Computed values

Al2Li3(0001) [#166], d_slab = 14.1 Å by r²SCAN → density of states within about 0.2 eV of the Fermi energy 0.444 states/eV per atom
NbTiHfN3(010) [#44], d_slab = 4.4 Å by GGA-PBE → work function 2.76 eV
GeSi7 [#146], As_Ge defect, substituted fraction x = 1/4 by GGA-PBEsol → density of states within about 0.4 eV of the Fermi energy 0.193 states/eV per atom
GaInN2 [#156], O_N defect (site 2 of 6), substituted fraction x = 1/18 by GGA-PBE → unit-cell edge length a 3.396 angstrom, lattice parameter c 16.78 angstrom, mean dopant-site bond length (CN = 4) 2.156 angstrom, volumetric strain based on volume per atom 0.463 %
ZnHgSeTe(11-20) [#160], d_slab = 6.5 Å by HSEsol → E_vac − E_CBM 4.16 eV
Ge4Se3Te, Ga_Ge defect (next to 2 Se and 1 Te) in a sheet, substituted fraction x = 1/16 by LDA (remark: doubtful) → work function 4.64 eV
SnGeSeTe(11-20) [#160], d_slab = 8.3 Å by MACE-MPA-0 (machine-learned potential) → surface energy 0.22 J/m²
ilmenite-type SnZnO3(0001) [#148], d_slab = 14.3 Å by GGA-PBE → nearest-neighbor distance averaged over all atoms 2.021 angstrom, geometric slab thickness excluding atomic radii 12.21 angstrom, minimum interatomic distance 1.913 angstrom
Te3MoO12 [#123] by GGA-PBE (remark: doubtful) → density of states within about 0.4 eV of the Fermi energy 0.126 states/eV per atom
CaBa2B2O6(100) [#12], d_slab = 8.4 Å by PBE+D3(BJ) → E_vac − E_VBM 3.77 eV
CoNi2Al3 [P-3m1], Ga substituting for Al (next to 2 Co and 6 Ni), 1 in 18 by GGA-PBEsol (remark: doubtful) → net spin magnetization integrated over the cell 0.563 μB
wulfenite (PbMoO4) [I41/a], (001) surface, 9.0 Å film by HSE06@PBE → calculated minimum direct band gap 3.921 eV